First-principles data

## Li2SbNbO6 [No. 38], (010) surface plane, t_film = 13.3 Å
PW91 results
EA: 6.0 eV